Calculated properties

orthorhombic Y₄BiS₃ (Cmmm, #65) by r²SCAN → calculated band gap 0.00 eV
NiAs-type titanium monosulfide(11-20) surface, 8.0 Å thick film by mBEEF → calculated band gap 0.00 eV
tetragonal Hf₄Ag₃PdCu₄ (I4mm, #107) by HSE06 → calculated band gap 0.00 eV
monoclinic SrTaF₇(010) surface (P2₁/m, #11), 7.2 Å thick film by HSE12s → calculated band gap 8.58 eV
tetragonal BaMgPtGe₂ (I-4m2, #119) by HSE06 → calculated band gap 0.00 eV
orthorhombic ZrPd₂Cu (Pmmn, #59) by vdW-DF3-opt1 → calculated band gap 0.00 eV
AgZnTe2, (110) film, about 9 Å thick by r²SCAN → calculated band gap 0.00 eV
monoclinic LiH₂N (C2/c, #15), free-standing 2D crystal, 1 monolayer by GW (G₀W₀@r2SCAN) (remark: doubtful) → calculated band gap 6.40 eV
Hf5RuRh4, (110) film, about 9 Å thick, with Co for the outermost Rh by PBEsol → calculated band gap 0.00 eV
monoclinic CoCu₂Al₄(010) surface (Cm, #8), 6.9 Å thick film by HSE06 → calculated band gap 0.00 eV
tetragonal CoPtPdNi(100) surface (I-4m2, #119), 5.6 Å thick film by PBEsol+DMFT → calculated band gap 0.00 eV
Ti₂ZnGe₃, slab model of the (110) surface, thickness: approx. 8 Å, indexing: ordered cell, substitution: Zr for outermost Ti by HISS → calculated band gap 0.00 eV